First-principles data

Cu<sub>2</sub>GaF<sub>6</sub> (space group Pnnm) was studied in r²SCAN+U, where its minimum gallium–fluorine bond distance d<sub>min</sub> equals 1.89 Å and its minimum copper–fluorine bond distance d<sub>min</sub> equals 1.99 Å.

Within r2SCAN, Mn<sub>2</sub>RhS<sub>4</sub> (space group C2/m) is found to have a minimum manganese–sulfur bond distance d<sub>min</sub> of 2.36 Å and a minimum rhodium–sulfur bond distance d<sub>min</sub> of 2.39 Å.

HfZr<sub>2</sub>Ag (space group P4/mmm) was studied in r2SCAN, where its minimum zirconium–silver bond distance d<sub>min</sub> equals 3.04 Å and its minimum hafnium–zirconium bond distance d<sub>min</sub> equals 3.13 Å.

antimony selenobromide (space group Pnma) was studied in r²SCAN+rVV10, where its minimum antimony–selenium bond distance d<sub>min</sub> equals 2.63 Å and its minimum antimony–bromine bond distance d<sub>min</sub> equals 2.96 Å.

Ca<sub>2</sub>ScRh<sub>5</sub>Si<sub>2</sub> (space group P4/mbm) was studied in r2SCAN, where its minimum rhodium–silicon bond distance d<sub>min</sub> equals 2.36 Å, its minimum scandium–rhodium bond distance d<sub>min</sub> equals 2.81 Å and its minimum calcium–silicon bond distance d<sub>min</sub> equals 2.87 Å.

Within r²SCAN+rVV10, C25H31O2Rh (space group P1) is found to have a minimum hydrogen–carbon bond distance d<sub>min</sub> of 1.08 Å, a minimum carbon–oxygen bond distance d<sub>min</sub> of 1.27 Å, a nearest-neighbour C–C distance of 1.38 Å and a minimum rhodium–oxygen bond distance d<sub>min</sub> of 2.03 Å.

Within r2SCAN, SmNiAs (space group P-6m2) is found to have a minimum nickel–arsenic bond distance d<sub>min</sub> of 2.34 Å and a minimum samarium–nickel bond distance d<sub>min</sub> of 3.08 Å.

Tl<sub>2</sub>CuPdF<sub>6</sub> (space group I4/mmm) was studied in r²SCAN+U, where its minimum copper–fluorine bond distance d<sub>min</sub> equals 1.93 Å, its minimum palladium–fluorine bond distance d<sub>min</sub> equals 2.15 Å and its minimum thallium–fluorine bond distance d<sub>min</sub> equals 2.91 Å.

Within r2SCAN, SrPd<sub>9</sub>Sb<sub>2</sub> (space group I4<sub>1</sub>/amd) is found to have a minimum palladium–antimony bond distance d<sub>min</sub> of 2.66 Å and a minimum strontium–palladium bond distance d<sub>min</sub> of 3.39 Å.

Within r²SCAN+rVV10, LaBiSe (space group P4/nmm) is found to have a minimum lanthanum–selenium bond distance d<sub>min</sub> of 3.03 Å and a nearest-neighbour Bi–Bi distance of 3.08 Å.

inverse Heusler Mn<sub>2</sub>NiAl was studied in r2SCAN, where its minimum manganese–aluminum bond distance d<sub>min</sub> equals 2.56 Å, its nearest-neighbour Mn–Mn distance equals 2.56 Å and its minimum manganese–nickel bond distance d<sub>min</sub> equals 2.56 Å.

Ag<sub>2</sub>Au<sub>5</sub>Zn<sub>2</sub>In (space group P4/mbm) was studied in r2SCAN, where its minimum gold–zinc bond distance d<sub>min</sub> equals 2.61 Å, its minimum silver–zinc bond distance d<sub>min</sub> equals 2.79 Å and its minimum gold–indium bond distance d<sub>min</sub> equals 2.85 Å.

CuMoTeO<sub>6</sub> (space group P-42<sub>1</sub>m) was studied in r²SCAN+rVV10, where its minimum molybdenum–oxygen bond distance d<sub>min</sub> equals 1.71 Å, its minimum tellurium–oxygen bond distance d<sub>min</sub> equals 1.92 Å and its minimum copper–oxygen bond distance d<sub>min</sub> equals 2.03 Å.

SrZn<sub>2</sub>GaSi (space group Imm2) was studied in r2SCAN, where its minimum zinc–silicon bond distance d<sub>min</sub> equals 2.48 Å, its nearest-neighbour Zn–Zn distance equals 2.57 Å, its minimum zinc–gallium bond distance d<sub>min</sub> equals 2.58 Å and its minimum strontium–silicon bond distance d<sub>min</sub> equals 3.24 Å.

Within r²SCAN+rVV10, Ba<sub>3</sub>AgNbS<sub>6</sub> (space group R-3c) is found to have a minimum niobium–sulfur bond distance d<sub>min</sub> of 2.48 Å, a minimum silver–sulfur bond distance d<sub>min</sub> of 2.81 Å and a minimum barium–sulfur bond distance d<sub>min</sub> of 3.15 Å.

LaInGa<sub>2</sub> (space group P4/mmm) was studied in r2SCAN, where its minimum indium–gallium bond distance d<sub>min</sub> equals 3.20 Å and its minimum lanthanum–gallium bond distance d<sub>min</sub> equals 3.20 Å.

Cs2PaUO6 (space group Fm-3m) was studied in r2SCAN, where its minimum uranium–oxygen bond distance d<sub>min</sub> equals 2.19 Å, its minimum protactinium–oxygen bond distance d<sub>min</sub> equals 2.21 Å and its minimum cesium–oxygen bond distance d<sub>min</sub> equals 3.12 Å.

Within r²SCAN+rVV10, Tl4USe4 (space group C2/m) is found to have a minimum uranium–selenium bond distance d<sub>min</sub> of 2.80 Å and a minimum thallium–selenium bond distance d<sub>min</sub> of 3.00 Å.

Within r2SCAN, Y<sub>2</sub>Ni<sub>2</sub>Si (space group Immm) is found to have a minimum nickel–silicon bond distance d<sub>min</sub> of 2.39 Å and a minimum yttrium–nickel bond distance d<sub>min</sub> of 2.91 Å.

Within r2SCAN, Na<sub>4</sub>(O<sub>2</sub>)F<sub>6</sub> (space group P-1) is found to have a nearest-neighbour O–O distance of 1.13 Å, a minimum oxygen–fluorine bond distance d<sub>min</sub> of 2.00 Å and a minimum sodium–fluorine bond distance d<sub>min</sub> of 2.26 Å.

Sc<sub>2</sub>Co<sub>3</sub>Ru (space group P6<sub>3</sub>/mmc) was studied in r2SCAN, where its nearest-neighbour Co–Co distance equals 2.37 Å, its minimum cobalt–ruthenium bond distance d<sub>min</sub> equals 2.55 Å and its minimum scandium–ruthenium bond distance d<sub>min</sub> equals 2.85 Å.

DyYS<sub>2</sub>Br<sub>2</sub> (space group Pmm2) was studied in r²SCAN+rVV10, where its minimum dysprosium–sulfur bond distance d<sub>min</sub> equals 2.71 Å, its minimum yttrium–sulfur bond distance d<sub>min</sub> equals 2.71 Å, its minimum dysprosium–bromine bond distance d<sub>min</sub> equals 2.80 Å and its minimum yttrium–bromine bond distance d<sub>min</sub> equals 2.81 Å.

Y<sub>8</sub>GeAs<sub>3</sub>Te<sub>3</sub> (space group R-3m) was studied in r²SCAN+rVV10, where its minimum yttrium–arsenic bond distance d<sub>min</sub> equals 2.84 Å, its minimum yttrium–germanium bond distance d<sub>min</sub> equals 2.87 Å and its minimum yttrium–tellurium bond distance d<sub>min</sub> equals 3.08 Å.

CuHg<sub>2</sub>NiF<sub>8</sub> (space group P-1) was studied in r²SCAN+U, where its minimum copper–fluorine bond distance d<sub>min</sub> equals 1.89 Å, its minimum nickel–fluorine bond distance d<sub>min</sub> equals 1.96 Å and its minimum mercury–fluorine bond distance d<sub>min</sub> equals 2.26 Å.

Within r2SCAN, Y2CTe (space group P63/mmc) is found to have a minimum yttrium–carbon bond distance d<sub>min</sub> of 2.58 Å and a minimum yttrium–tellurium bond distance d<sub>min</sub> of 3.12 Å.

Within r²SCAN+rVV10, NH<sub>4</sub>K<sub>5</sub>Zn<sub>4</sub>Sn<sub>5</sub>S<sub>17</sub> (space group I-4m2) is found to have a minimum nitrogen–hydrogen bond distance d<sub>min</sub> of 1.03 Å, a minimum zinc–sulfur bond distance d<sub>min</sub> of 2.32 Å, a minimum tin–sulfur bond distance d<sub>min</sub> of 2.38 Å and a minimum potassium–sulfur bond distance d<sub>min</sub> of 3.13 Å.

RbPuTiBr<sub>6</sub> (space group Cc) was studied in r²SCAN+U+rVV10, where its minimum titanium–bromine bond distance d<sub>min</sub> equals 2.71 Å, its minimum plutonium–bromine bond distance d<sub>min</sub> equals 2.87 Å and its minimum rubidium–bromine bond distance d<sub>min</sub> equals 3.36 Å.

Within r²SCAN+U, CrGeVO<sub>6</sub> (space group P4<sub>2</sub>nm) is found to have a minimum vanadium–oxygen bond distance d<sub>min</sub> of 1.81 Å, a minimum germanium–oxygen bond distance d<sub>min</sub> of 1.87 Å and a minimum chromium–oxygen bond distance d<sub>min</sub> of 1.94 Å.

Within r2SCAN, Nb<sub>6</sub>Mo<sub>5</sub>Al (space group Immm) is found to have a minimum niobium–molybdenum bond distance d<sub>min</sub> of 2.75 Å and a minimum niobium–aluminum bond distance d<sub>min</sub> of 2.82 Å.

Within r2SCAN, Ba<sub>4</sub>CaInAl<sub>5</sub> (space group P-6m2) is found to have a nearest-neighbour Al–Al distance of 2.71 Å, a minimum barium–aluminum bond distance d<sub>min</sub> of 3.49 Å, a minimum calcium–aluminum bond distance d<sub>min</sub> of 3.49 Å and a minimum calcium–indium bond distance d<sub>min</sub> of 3.49 Å.

Within r2SCAN, Ta<sub>3</sub>ReRu (space group P4/mmm) is found to have a minimum tantalum–rhenium bond distance d<sub>min</sub> of 2.73 Å, a minimum tantalum–ruthenium bond distance d<sub>min</sub> of 2.74 Å and a nearest-neighbour Ta–Ta distance of 2.84 Å.

Within r²SCAN+U+rVV10, CsYMnCl<sub>6</sub> (space group P312) is found to have a minimum manganese–chlorine bond distance d<sub>min</sub> of 2.55 Å, a minimum yttrium–chlorine bond distance d<sub>min</sub> of 2.64 Å and a minimum cesium–chlorine bond distance d<sub>min</sub> of 3.43 Å.